transition-state theory on optB88-vdW//r2SCAN+rVV10 (no better than guessing on published processes) predicts that the initial uptake of (2,4-dimethylpentadienyl)(ethylcyclopentadienyl)ruthenium with no inhibitor on pair of bare Ru(0001) and, as its reference, amorphous HfO2 with 6.7 OH/nm² (precursor at 10 Pa) (remark: r2SCAN+rVV10 missed its lab check on sticking probabilities; first steps on ideal surfaces, not a film's selectivity; one patch of a glass that a learned potential made; this approach missed its lab check on selectivity; uptake on Ru(0001) may be too high) has an orders of magnitude by which uptake on Ru(0001) is faster than on HfO2 at 250 °C of 4.3 and an orders of magnitude by which uptake on Ru(0001) is faster than on HfO2 at 350 °C of 4.6. RPBE gives Ag at the Σ5 (210)[001] symmetric tilt grain boundary in bcc Mo (one solute atom per 0.89 nm²) (remark: the same calculation in r2SCAN missed its lab check) a segregation energy at the most stable site, relative to a substitutional site in bulk Mo (negative = favorable segregation) of -1.14 eV. r2SCAN+rVV10//rev-vdW-DF2 predicts that the reaction Cu(hfac)(vtms)* → Cu(CF3C(O)CC(CF3)O)(vtms)* + H* on Al-terminated θ-CuAl2(001) precovered with 15.9 Al per nm² (1.83 nm² cell, hfac: hexafluoroacetylacetonate, vtms: vinyltrimethylsilane, SiC5H12) (remark: the same calculation in rev-vdW-DF2 missed its lab check on clean surfaces' barriers; the barrier may be far too high, as the path may not begin at the reactant's lowest pose) has a saddle-point energy with respect to the gaseous reactant of -0.40 eV. PBEsol predicts that Pt on Ir's site at the 1/2⟨110⟩ 60° dislocation in Ir in Fm-3m (Burgers vector 1/2⟨110⟩, line along ⟨110⟩, glide plane (111), one defect per 8.1 Å of line) (remark: the same calculation in r2SCAN missed its lab check in other metals) has a defect–dislocation interaction energy, with attraction counted as positive of 0.30 eV. B3LYP-D4/C-PCM predicts that the first transition state in the aqueous cleavage of the Ga-O bond of Ga(OH)2(H2O)-OGa(OH)2(H2O) (a cluster model of Ga2O3) by two HF (3 further explicit waters, etchant at 1 mol/L, its parts already together, a path on which the metal first binds the new group; at this point: Ga-F forms) has a Ga-O bond distance (bond to the leaving group) of 1.876 angstrom, an imaginary frequency magnitude of 97 cm⁻¹, an internuclear distance of the nascent Ga–F bond of 2.680 angstrom and a ∠(forming bond, bond to LG) of 167 degrees. transition-state theory on optB88-vdW//r2SCAN+rVV10 gives the reaction [C5H7O2]* + Zr(NMe2)4 → NMe2* + [C5H7O2]Zr(NMe2)3* (Zr(NMe2)4 = tetrakis(dimethylamido)zirconium) at a full inhibitor layer of acetylacetone (enol) (bound by Hacac → C5H7O2* + ½ H2; 3.4 per nm²), less one molecule per cell, on bare TiN(100) surface (1.78 nm² cell, gas at 10 Pa) (remark: not checked against measurements; other bonds change too; with estimated vibrations) a log10 of the reverse rate constant in s⁻¹ at 250 °C of 2.4. PBEsol predicts that Hf-doped wurtzite AlN with Hf on 6.25% of cation sites and charge-compensating vacancies on 2.08% of cation sites (stress-free, one quasi-random Al44Hf3N48 cell) has a static relative permittivity εr normal to c at constant strain of 8.79 and a low-frequency dielectric constant for E ∥ c, clamped cell of 10.75. PBEsol predicts that the band of the twist of SiH2 bonded to Ge and Si (mixed with the rock of SiH3 bonded to Si; wag of SiH2 bonded to Ge and Si; one mode per cell) at the reacting site after the step Si2H6(g) → Si2H5* + H* (at the two atoms of one dimer (bare Si and bare Ge)) on otherwise hydrogen-saturated 2×1 silicon (001) surface (2.4 nm² cell) (remark: not checked against measurements; the product may have lower forms) has an integrated IR absorption intensity per cell, polarised along the surface normal of 5.2 km/mol. r²SCAN predicts that a substitutional B impurity at the Si site neighboring a substitutional F impurity at the C site (B_Si–F_C) in 4H-silicon carbide in P63mc (4H polytype, charge +2, Cs symmetry, atom: the defect's B, with 3 C as neighbours) has a largest principal self-force constant with all other atoms frozen of 23.5 eV/Å², a second-largest eigenvalue of the single-atom Hessian (all other atoms frozen) of 22.7 eV/Å² and an on-site IFC (softest axis, other atoms fixed) of 16.5 eV/Å². harmonic transition-state theory on RPBE//rev-vdW-DF2 predicts that the reaction Rh(C2H4)2(Cp)* + H* → Rh(C2H4)2* + CpH* on Al/Rh-terminated RhAl(110) (remark: the path may rise further; only an estimate, as no saddle converged) has a log10 of the forward reaction rate per site in s⁻¹ at unit coverages and 200 °C of -3.1, a log10 of the forward reaction rate per site in s⁻¹ at unit coverages and 300 °C of -0.3, a log10 of the forward reaction rate per site in s⁻¹ at unit coverages and 400 °C of 1.6 and a log10 kb (s⁻¹ per site, unit coverages) at 300 °C of -6.2. HSE06 (relaxed in HSE06) gives O at an interstitial site in amorphous In-Ga-Zn oxide (In:Ga:Zn = 10:1:1 at. ratio) (at a site where it rests at charge 0 as a peroxide ion, with O bonded to In at 2.09 Å, In at 2.24 Å, and O bonded to Zn at 2.06 Å, In at 2.14 Å, Fermi level at the conduction band minimum, against ½O2) (remark: a learned potential made the glass; not checked against measurements, and a related check on crystals missed; one site in one model) a formation energy in charge state 0 of 0.79 eV and a formation energy in charge state -2 of -0.82 eV. transition-state theory on r2SCAN+rVV10 (no better than guessing on published processes) predicts that the initial uptake of tricarbonyl(1,3-cyclohexadiene)ruthenium after the inhibitor bis(dimethylamino)dimethylsilane (100 Pa; a full layer wherever it stays) on clean Ru(0001) vs. methylated amorphous SiO2 as a proxy for SiOCH, with Si-CH3 and OH densities of 2.8 and 1.4 nm⁻² (precursor at 10 Pa) (remark: this method missed its lab check on sticking probabilities; first steps on ideal surfaces, not a film's selectivity; one patch of a glass that a learned potential made; the slab may have a lower form; this approach missed its lab check on selectivity; uptake on Ru(0001) is rough; uptake on SiOCH may be too high) has an orders of magnitude by which uptake on Ru(0001) is faster than on SiOCH at 150 °C of 9.6, an orders of magnitude by which uptake on Ru(0001) is faster than on SiOCH at 250 °C of 7.6 and an orders of magnitude by which uptake on Ru(0001) is faster than on SiOCH at 350 °C of 6.3. r2SCAN+rVV10//rev-vdW-DF2 predicts that the dissociation of adsorbed CH2CC into adsorbed CHCC and H on Cu(111) (remark: not checked against measurements) has a reaction energy relative to isolated adsorbed species, without coadsorbate interactions of 0.65 eV. r2SCAN+rVV10 gives a t-Hf0.5Zr0.5O2 (110) slab in vacuum (P42/nmc, 6 cation layers) (indexed on a 3.6 × 3.6 × 5.2 Å cell, Hf and Zr in alternate planes, with 1 HCl taken up on each face per 26 Å² cell) (remark: not checked against measurements) a relative energy of the parent bulk polymorph, referenced to bulk monoclinic P21/c of 94.9 meV per cation. HSE06 on r2SCAN geometries predicts that an O atom (bonded to 2 In and 1 Zn; 2.95 Å from the defect) at an O vacancy holding one H (charge +1; as H on metal; the missing O was bonded to 1 In, 1 Ga and 2 Zn; nearest metals Ga at 1.7 Å, Zn at 2.1 Å, In at 2.5 Å, Zn at 2.8 Å and Zn at 3.5 Å) in amorphous oxide with a metal composition of In:Ga:Zn = 4:2:3 (remark: such values missed their lab check; a learned potential made the glass) has a ¹⁷O NMR quadrupolar coupling parameter C_Q of 4.92 MHz. ωB97M-V/SMD//B3LYP-D4 gives the first transition state in the aqueous cleavage of the Si-O bond of Si(OH)3-OTi(OH)3 (a cluster model of a silicate of Ti) by water (helped by H3PO4) (3 further explicit waters, etchant at 1 mol/L, associative path; at this point: Si-O forms) a Wiberg bond order (WBO) of the silicon–oxygen bond to the leaving group of 0.65, an intrinsic atomic orbital (IAO) charge on the Si center of 1.89 e, a leaving O atom charge (IAO) of -0.85 e and a WBI of the forming Si–O bond of 0.20. r2SCAN+rVV10 predicts that the reaction Si-C + HF → Si-F + H-C of one molecule with one Si-C bond in a-SiCN:H (21 at.% H, Si46N32C26H28) (at one 1.91 Å bond picked as typical, with the attacked Si bonded to 2 N and 2 C, and the leaving C to 1 H and 3 Si at angles of 97°, 112° and 127° to the bond) (remark: barely checked against measurements; the glass is a bond-switching model; this glass's gap and easiest reactions may be those of defects; probably about 0.2 eV too low, to judge by coupled cluster on molecules) has a transition-state energy relative to the gas-phase molecule and pristine glass of 1.31 eV and a barrier height from the molecule's lowest-energy configuration adjacent to the bond of 1.92 eV. HSE06 on r2SCAN geometries predicts that an O atom (bonded to 2 Ga and 1 Zn; 3.67 Å from the defect) at interstitial H (charge +1; as a hydroxyl; nearest metals Ga at 2.4 Å, In at 2.6 Å, Zn at 2.8 Å, Ga at 3.2 Å and Zn at 3.3 Å) in InGaZnO4 in a low-density amorphous state at 4.75 g/cm³ (remark: such values missed their lab check; a learned potential made the glass) has a ¹⁷O NMR quadrupolar coupling parameter C_Q of -5.29 MHz. r2SCAN+rVV10 predicts that Li-B co-doped wurtzite ZnO with 16.7% Li and 16.7% B on the cation sites (stress-free, one quasi-random Zn32Li8B8O48 cell) (remark: not checked against measurements) has a stiffened longitudinal acoustic velocity along c of 5.93 km s⁻¹. r2SCAN+rVV10//rev-vdW-DF2 gives the CH3C(O)CHC(CH2)O* + O* → CH2C(O)CHC(CH2)O* + OH* step on the (211) surface of Rh (remark: the same calculation in rev-vdW-DF2 missed its lab check; the barrier may be too low, as DFT didn't follow the whole path; the slab's lower magnetic state isn't used) an activation barrier from reactants adsorbed at infinite separation of 0.95 eV. r2SCAN-D4//ωB97X-D3(BJ) predicts that gaseous GeCl2(OEt) (name: dichloro(ethoxo)germanium) (remark: not checked against measurements) has a VIE of 8.91 eV, an adiabatic ionization energy of 7.99 eV, a VEA of 2.26 eV, an adiabatic electron affinity (AEA) of 3.36 eV and an anion VDE of 4.10 eV. r²SCAN gives a Si dangling bond (backed by two Ge and one O) near the interface of HfO2/SiO2 on Si0.75Ge0.25(001) strained to Si (0.4 Å into the Si0.75Ge0.25 from interface 4, the lower (001) face of Si0.75Ge0.25 against SiO2, total charge 0, reaction: among the atoms of Si-Cl + H2O, a step that breaks Si-Cl and forms Si-O, Hf-Cl and Cl-H) (remark: one path at one site in one model; a more direct path may be much lower; the reactants have a lower arrangement; not checked against measurements) an activation energy of the forward reaction of 0.33 eV. PBEsol gives monoclinic (P21/c) ZrO2 with Al on 12.5% of the cation sites and Nb on 12.5% of the cation sites (stress-free, one quasi-random Zr24Al4Nb4O64 cell) a mean strain-clamped static permittivity, electronic plus ionic of 21.8, a minimum principal value of the static relative permittivity tensor at fixed strain of 18.0, an intermediate principal component of the static permittivity tensor (clamped) of 22.8 and a highest principal static relative permittivity at constant strain of 24.7. HSE06-D3(BJ)//r2SCAN+rVV10 gives the reaction Hf* + 4 F* + 3 CH4(g) → HfF(CH3)3(g) + 3 HF(g) at the added Hf atom (originally bonded to 6 F) on HfF4(100) with one added HfF4 unit (1.52 nm² cell) (remark: r2SCAN+rVV10 missed its lab check on which materials etch) an overall reaction energy per atom removed of 8.55 eV. r2SCAN-D4//PBE0-D3(BJ) gives the gas-phase reaction Ir(iPr-amd)(C2H4)2 → Ir(C2H4)2 + iPr-amd (iPr-amd: N,N'-diisopropylacetamidinato) (remark: not checked against measurements) a bond dissociation energy at 298 K (as an enthalpy) of 317.4 kJ mol⁻¹. r2SCAN+rVV10 gives Mg-doped polar orthorhombic Hf0.5Zr0.5O2 (Pca2₁) with Mg on 3.12% of cation sites and charge-compensating vacancies on 1.56% of O sites ((001) film at 0% biaxial strain, one quasi-random Zr16Hf15MgO63 cell, single domain, axis 1 the long one and 3 along the polarization as counted from fluorite) a clamped-ion contribution to the piezoelectric constant e33 of 0.60 C/m2, an internal-strain part of the piezoelectric stress constant e33 of -1.94 C/m2 and a clamped-ion C33 of 433 GPa. ωB97M-V//r2SCAN+rVV10 with a CCSD(T) cluster correction gives the reaction H* + H* → H2(g) (recombinative desorption; both atoms leave one Ge atom) with both atoms from the first of two neighbouring top atoms that aren't dimerised (GeH-H and GeH-H) on hydrogen-covered germanium (001)-2×1 surface with its in-plane lattice parameter changed by −3.0% (2.41 nm² cell) (remark: r2SCAN+rVV10 missed its lab check on barriers) a forward reaction barrier, Ea,fwd of 1.83 eV and an Ea,rev (from adsorbed products) of 0.58 eV. r2SCAN ΔSCF on r2SCAN+rVV10 geometries gives a Cl atom (bonded to Si) of intact adsorbed SiH2Cl2 on Ru(0001)-p(2×2)-O (θ = 1/4, hcp sites) (coverage 0.99 per nm²) (remark: its lab check passed, but had no case like this; at best metastable, as a reacted form is lower; the hole is probably overscreened in this small cell; a charge-transfer final state, so the main line may lie higher) an EB(Cl 2p3/2) (EF = 0, calibrated to one experimental line) of 200.16 eV. ωB97M-V/SMD//B3LYP-D4 with no outer waters gives aqueous [RuF3(OH)(H2O)2]⁻ (octahedral, doublet) an IAO charge on Ru of 1.44 e, a ⟨q_IAO⟩ of the F ligands of -0.73 e, a partial charge on the hydroxide ligand from intrinsic atomic orbital analysis of -0.59 e, a mean IAO fragment charge per aquo ligand of 0.18 e, an IAO partial charge of the most positively charged hydrogen atom of 0.435 e and a spin population at the Ru center of 0.88. PBE0-D3(BJ)//ωB97X-D3(BJ) predicts that the gas-phase electron–CF2Br collision process yielding the CF2⁺ fragment ion, a neutral Br atom and 2 free electrons (remark: not checked against measurements) has a thermodynamic energy threshold E_thr at 0 K of 12.85 eV. LAK gives heazlewoodite (trinickel disulfide) (r2SCAN structure) a product of bulk resistivity and electron mean free path for current along a, with constant mean free path of 17.3 ×10⁻¹⁶ Ω m², a ρ₀λ product along c (constant mean free path approximation) of 17.5 ×10⁻¹⁶ Ω m² and a resistivity-mean free path product ρλ in the constant-λ approximation (from the orientationally averaged conductivity) of 17.3 ×10⁻¹⁶ Ω m². DD-r2SCAN + one-dimensional multiphonon theory with HSE06 coupling predicts that a substitutional vanadium impurity at the Ga site in zinc-blende gallium(III) arsenide (net spin 2 μB at charge 0 and 3 μB at charge -1) (remark: such values missed their lab check badly, and real capture can be far faster) has a direct NMP electron capture cross section, 300 K, charge state 0 of 1e-15 cm².